DFT results

Calculations on hexagonal BaAgSi (No. 194) with GGA-PBEsol yield a bulk modulus of 52 GPa.
With r²SCAN, we obtain for a neutral Sn vacancy in HfRhSn (P-62c) (36-atom cell) a density of states within about 0.4 eV of the Fermi level of 0.414 states/eV per atom.
With HSE06, we obtain for cubic TaMnCoGa (No. 216) a theoretical band gap of 1.13 eV.
With GGA-PBEsol, we obtain for monoclinic Al₂S₃ (No. 8) (remark: doubtful: it relaxed to a cell whose proportions differ from the given one's by over 8%) a hole mass (harmonic mean over directions) of 1.066 m_e.
With HSE06, we obtain for tetragonal Nb₂VMo₅ (No. 139) a bulk modulus of 250 GPa.
Calculations on a neutral hydrogen interstitial (Hᵢ) in tetragonal LuScCu₂O₂Se₂ (No. 99) (32-atom supercell) with TASK yield a theoretical widest gap near the Fermi level of 1.710 eV and a theoretical gap between filled and empty levels of 0.000 eV.
With r²SCAN, we obtain for Nb4Cr2RuPd (Pm) a magnetic moment of 0.38 μB per atom.
With HSE06+D3(BJ), we obtain for a nanosheet of rhombohedral Zr₃TaTe₈ (No. 166) (1L nanosheet) (remark: doubtful) a work function of 4.68 eV.
Calculations on triclinic BTeS (No. 2) with r²SCAN yield a hole mass (harmonic mean over directions) of 0.454 m_e.
Calculations on the neutral yttrium vacancy (V_{Y}) (next to 3 Ge, 2 Se and 1 Te) in monoclinic Y₆Ge₃Se₂Te (No. 12) (36-atom supercell, referenced to the pure elements) with r2SCAN+D3(BJ)-ATM yield a formation energy of 5.17 eV.
With PBEsol+SOC, we obtain for the (100) surface of UCu2Si2 (I4/mmm) (3.9 Å film) (remark: doubtful: differences from other cells or methods may come from unequal k-meshes, smearings or other settings) a density of states within about 0.2 eV of the Fermi level of 1.459 states/eV per atom, a largest spin moment on one atom of 2.114 μB and a largest orbital moment on one atom, in size of 2.527 μB.
With HSE06, we obtain for the tetragonal Pb₂SSe(101) surface (No. 141) (10.7 Å slab) an electron affinity of 3.19 eV.
With vdW-DF2, we obtain for a (100) film of Ba3Al2GeSi (about 11 Å thick (on the ordered crystal's own axes), with Zn for the outermost Al) a density of states within about 0.2 eV of the Fermi level of 0.600 states/eV per atom.
Calculations on cubic BaSrCaRuO₆ (No. 216) with PBEsol+DMFT (remark: not the ground state) yield a largest lasting moment of a d shell in the paramagnet of 1.387 μB, a largest instantaneous moment of a d shell of 2.082 μB and a mass enhancement of the quasiparticles of 2.207.
Calculations on orthorhombic MnFe₁₄Co (No. 65) with GGA-PBEsol yield a lattice constant a of 5.584 Å, a lattice constant b of 7.882 Å and a lattice constant c of 7.884 Å.
Calculations on the rhombohedral CoRhF₆(11-20) surface (No. 148) (7.4 Å slab) with r2SCAN+rVV10 yield a largest spin moment on one atom of 2.977 μB.